Calculated properties

pristine Co(0001), surface Co atom (bonded to 9 Co, and to 2 C of the adsorbate; 0.2 Å above the adsorbate-free surface's top heavy atom; one of 2 alike) beside intact adsorbed RuCp2, adsorption density 1.19 nm⁻² by r2SCAN ΔSCF on r2SCAN+rVV10 geometries (remark: its lab check passed, but had no case like this; partly dissociated, with a bond stretched by over 18%; at best metastable, as a reacted form is lower; about the mean of a spin-split line) → Co 2p3/2 CLS relative to the substrate component -0.14 eV, initial-state component of the Co 2p3/2 binding energy shift with respect to the substrate line -0.20 eV, relaxation contribution to the Co 2p3/2 chemical shift with respect to the substrate peak 0.06 eV